Crystal & Symmetry & Functional & R at λ = 450 nm [%] & R at λ = 550 nm [%] & R at λ = 633 nm [%] & R at λ = 650 nm [%] \\
\hline
Ba4MgIn2 & R-3m & DFT (r2SCAN) & 51 & 52 & 46 & 44 \\
ScMgCuAu & F-43m & DFT (r2SCAN) & 38 & 44 & 63 & 68 \\
NbPd12Sn3 & P4/mmm & DFT (r2SCAN) & 60 & 66 & 65 & 64 \\
Au2Al2Bi & I4/mmm & DFT (r2SCAN) & 70 & 70 & 73 & 74 \\
MgIr2Si2 & I4/mmm & DFT (r2SCAN) & 47 & 50 & 47 & 47 \\
LaAg4Sn & F-43m & DFT (r2SCAN) & 64 & 69 & 68 & 69 \\
Ba2Pt4ZnGe3 & P-4m2 & DFT (r2SCAN) & 42 & 54 & 53 & 54 \\
Ca3Ir2Si3 & Cmcm & DFT (r2SCAN) & 43 & 45 & 43 & 44 \\
Sr2Pd3Ge & R-3m & DFT (r2SCAN) & 50 & 55 & 61 & 61 \\
YCu2In3 & P6/mmm & DFT (r2SCAN) & 58 & 62 & 65 & 65 \\
ZrRu4Sn3 & I4/mmm & DFT (r2SCAN) & 48 & 49 & 47 & 47 \\
SmAuAs2 & Cmce & DFT (r2SCAN) & 47 & 52 & 50 & 50 \\